TiMoC (I-4m2) by PET-OMat-S (machine-learned potential) (remark: without LO-TO splitting) -> highest optical phonon frequency at Γ 720 cm-1
Ta3WSi8 (Immm) by GGA-PBEsol -> calculated E_gap 0.00 eV
Ce2LaO3 (P-3m1) by GGA-PBE (remark: doubtful) -> average DOS within approximately ±0.2 eV of the Fermi level 1.211 states/eV per atom
zinc-blende CdSe (F-43m), at 2 GPa by GGA-PBE -> calculated Eg (direct) 0.580 eV; vs experiment: CdSe (sphalerite, F-43m) at ambient pressure: band gap 1.7 eV (300 K, direct)
WZ aluminium arsenide by CHGNet 0.3.0 (machine-learned potential) -> bulk elastic modulus 59 GPa; vs experiment: AlAs (zincblende, F-43m): bulk modulus 77 GPa
ordered Cd0.5Zn0.5Te (P3m1), pressure: 1.5 GPa by bond-order (force field) -> volume 29.6 A^3/atom
MoSSe (P-6m2), pressure: 3 GPa by GW (G0W0@PBE) -> calculated Eg (direct) 1.475 eV
CuPt-ordered GaAs0.5Sb0.5 (R3m), ε = +3% along [0001], all other strain components zero by r²SCAN (remark: doubtful) -> average DOS within approximately ±0.2 eV of the Fermi level 0.014 states/eV per atom
sulphur (C2/m) by PBE+rVV10L (remark: doubtful: the k-mesh, or the interpolation on it, may be too coarse) -> average DOS within approximately ±0.2 eV of the Fermi level 0.163 states/eV per atom, Fermi-surface average of vF 5.738 10⁵ m/s
ordered Sc0.375In0.25Al0.375N (Cm), (010) plane strained biaxially by +0.75% by GGA-PBE -> d_max from In to its first coordination shell 2.379 Å, εzz (z normal to the (010) plane) -0.653 %
MnPd2 (Pnma) by GGA-PBEsol -> volume 14.2 A^3/atom
ordered Sc0.5Al0.5N (P3m1) by PW91 -> calculated Eg (direct) 3.294 eV